HSE06 on r2SCAN geometries run on a-InGaZnO₄ (low density, 5.24 g/cc), In atom (neighbours O at 2.02, 2.07, 2.11 and 2.17 Å; nearest metal Zn at 3.25 Å; 4.5 Å from the defect) at an O vacancy (charge +1; the missing O was bonded to 1 Ga and 3 Zn; nearest metals Ga at 1.8 Å, Zn at 2.5 Å, Zn at 2.5 Å, Zn at 2.7 Å and Zn at 3.7 Å) (remark: not checked against measurements; a learned potential made the glass; this method's Ga and In couplings were 30 to 70% too small in two measured radicals; the isotropic part lacks core polarization; this form is never the stable one in HSE06) finished: isotropic hyperfine parameter a for In-115 = 52.9 MHz, ¹¹⁵In hyperfine coupling tensor principal component (smallest in magnitude) = 51.7 MHz, ¹¹⁵In HFCC (intermediate-magnitude principal component) = 52.0 MHz, ¹¹⁵In hyperfine coupling tensor principal component (largest in magnitude) = 55.1 MHz